Calculated properties

At the Boltzmann equation in r2SCAN+U level, scheelite-type BaWO4 (I41/a) (temperature: 300) shows a mean lattice thermal conductivity at 300 K by the Boltzmann equation in r2SCAN+U of 2.56 W/(m K), a lattice thermal conductivity in its worst direction at 300 K by the Boltzmann equation in r2SCAN+U of 2.33 W/(m K), a ratio of the best direction's lattice thermal conductivity to the worst's at 300 K by the Boltzmann equation in r2SCAN+U of 1.15, a mean width of the phonons, as a share of their frequency, in r2SCAN+U at 300 K of 2.4 % and a share of the lattice thermal conductivity that is tunnelling between modes in r2SCAN+U at 300 K of 8 %. When it is measured, the thermal conductivity is 3 W/(m K) (tetragonal).
At the Boltzmann equation in r2SCAN+U level, NaMoO2 (sodium molybdenum oxide) (P6_3/mmc) (temperature: 300) (remark: without scattering by spins) shows a mean lattice thermal conductivity at 300 K by the Boltzmann equation in r2SCAN+U of 14.78 W/(m K), a lattice thermal conductivity in r2SCAN+U at 300 K in the worst direction of 3.78 W/(m K) and a ratio of the lattice thermal conductivity in r2SCAN+U at 300 K in the best direction to that in the worst of 5.4.
At the Boltzmann equation in r2SCAN+U level, CuBO2 (I-42d) (temperature: 300, grain: 20) shows a mean lattice thermal conductivity at 300 K by the Boltzmann equation in r2SCAN+U of 8.63 W/(m K), a lattice thermal conductivity in its worst direction at 300 K by the Boltzmann equation in r2SCAN+U of 8.49 W/(m K), a ratio of the best direction's lattice thermal conductivity to the worst's at 300 K by the Boltzmann equation in r2SCAN+U of 1.05, a mean width of the phonons, as a share of their frequency, at 300 K by the Boltzmann equation in r2SCAN+U of 2.64 %, a share of the lattice thermal conductivity that is tunnelling between modes at 300 K by the Boltzmann equation in r2SCAN+U of 6.02 % and a mean lattice thermal conductivity in r2SCAN+U at 300 K in grains of 20 nm of 4.2 W/(m K).
At the Boltzmann equation in r2SCAN+U level, Ta2VO6 (tantalum vanadium oxide) (P4_2/mnm) (temperature: 300, grain: 50) (remark: without scattering by spins) shows a mean lattice thermal conductivity at 300 K by the Boltzmann equation in r2SCAN+U of 9.52 W/(m K), a lattice thermal conductivity in its worst direction at 300 K by the Boltzmann equation in r2SCAN+U of 8.68 W/(m K), a ratio of the best direction's lattice thermal conductivity to the worst's at 300 K by the Boltzmann equation in r2SCAN+U of 1.15 and a mean lattice thermal conductivity in r2SCAN+U at 300 K in grains of 50 nm of 5.2 W/(m K).
At the Boltzmann equation in r2SCAN+U level, CsCuO (I4/mmm) (temperature: 300) shows a mean lattice thermal conductivity at 300 K by the Boltzmann equation in r2SCAN+U of 1.23 W/(m K), a lattice thermal conductivity in its worst direction at 300 K by the Boltzmann equation in r2SCAN+U of 1.18 W/(m K), a ratio of the best direction's lattice thermal conductivity to the worst's at 300 K by the Boltzmann equation in r2SCAN+U of 1.14, a mean width of the phonons, as a share of their frequency, in r2SCAN+U at 300 K of 4.3 % and a share of the lattice thermal conductivity that is tunnelling between modes in r2SCAN+U at 300 K of 12 %.
According to Boltzmann equation in r2SCAN+U, Tl3Ni4InO14 (thallium nickel indium oxide) (R-3m) (temperature: 300) has a mean lattice thermal conductivity at 300 K by the Boltzmann equation in r2SCAN+U of 4.67 W/(m K), a mean width of the phonons, as a share of their frequency, at 300 K by the Boltzmann equation in r2SCAN+U of 2.01 % and a share of the lattice thermal conductivity that is tunnelling between modes at 300 K by the Boltzmann equation in r2SCAN+U of 12.25 %.
According to Boltzmann equation in r2SCAN+U, Pt2VO6 (platinum vanadium oxide) (C2/m) (temperature: 300, grain: 50) (remark: without scattering by spins) has a mean lattice thermal conductivity at 300 K by the Boltzmann equation in r2SCAN+U of 23.05 W/(m K), a lattice thermal conductivity in its worst direction at 300 K by the Boltzmann equation in r2SCAN+U of 15.52 W/(m K), a ratio of the best direction's lattice thermal conductivity to the worst's at 300 K by the Boltzmann equation in r2SCAN+U of 2.09 and a mean lattice thermal conductivity in r2SCAN+U at 300 K in grains of 50 nm of 6.7 W/(m K).
According to Boltzmann equation in r2SCAN+U, Cu2MgTiO4 (C2/m) (temperature: 300) has a mean lattice thermal conductivity at 300 K by the Boltzmann equation in r2SCAN+U of 10.40 W/(m K), a lattice thermal conductivity in its worst direction at 300 K by the Boltzmann equation in r2SCAN+U of 6.86 W/(m K), a ratio of the best direction's lattice thermal conductivity to the worst's at 300 K by the Boltzmann equation in r2SCAN+U of 2.14, a mean width of the phonons, as a share of their frequency, at 300 K by the Boltzmann equation in r2SCAN+U of 3.95 % and a share of the lattice thermal conductivity that is tunnelling between modes at 300 K by the Boltzmann equation in r2SCAN+U of 4.57 %.
According to Boltzmann equation in r2SCAN+U, Na2CuO2 (sodium copper oxide) (Immm) (temperature: 300) (remark: without scattering by spins) has a mean lattice thermal conductivity at 300 K by the Boltzmann equation in r2SCAN+U of 16.60 W/(m K), a lattice thermal conductivity in r2SCAN+U at 300 K in the worst direction of 8.33 W/(m K) and a ratio of the lattice thermal conductivity in r2SCAN+U at 300 K in the best direction to that in the worst of 3.6.
According to Boltzmann equation in r2SCAN+U, 2H-CuAlO2 (P6_3/mmc) (temperature: 300, grain: 20) has a mean lattice thermal conductivity at 300 K by the Boltzmann equation in r2SCAN+U of 62.51 W/(m K), a lattice thermal conductivity in its worst direction at 300 K by the Boltzmann equation in r2SCAN+U of 55.41 W/(m K), a ratio of the best direction's lattice thermal conductivity to the worst's at 300 K by the Boltzmann equation in r2SCAN+U of 1.38, a mean width of the phonons, as a share of their frequency, at 300 K by the Boltzmann equation in r2SCAN+U of 1.96 %, a share of the lattice thermal conductivity that is tunnelling between modes at 300 K by the Boltzmann equation in r2SCAN+U of 0.44 % and a mean lattice thermal conductivity in r2SCAN+U at 300 K in grains of 20 nm of 16.4 W/(m K). Experimentally, CuAlO2 (delafossite, R-3m) has a thermal conductivity of 3.5 W/(m K) (298 K, bulk material).
According to Boltzmann equation in r2SCAN+U+rVV10, 2H-BaNiO3 (P6_3/mmc) (temperature: 300) has a mean lattice thermal conductivity at 300 K by the Boltzmann equation in r2SCAN+U of 16.52 W/(m K), a lattice thermal conductivity in its worst direction at 300 K by the Boltzmann equation in r2SCAN+U of 2.87 W/(m K), a ratio of the best direction's lattice thermal conductivity to the worst's at 300 K by the Boltzmann equation in r2SCAN+U of 15.28, a mean width of the phonons, as a share of their frequency, at 300 K by the Boltzmann equation in r2SCAN+U of 1.63 % and a share of the lattice thermal conductivity that is tunnelling between modes at 300 K by the Boltzmann equation in r2SCAN+U of 2.03 %.
At the Boltzmann equation in r2SCAN+U level, MnGe(BO3)2 (R-3) (temperature: 300) (remark: without scattering by spins) shows a mean lattice thermal conductivity at 300 K by the Boltzmann equation in r2SCAN+U of 12.97 W/(m K), a lattice thermal conductivity in r2SCAN+U at 300 K in the worst direction of 9.20 W/(m K) and a ratio of the best direction's lattice thermal conductivity to the worst's at 300 K by the Boltzmann equation in r2SCAN+U of 1.61.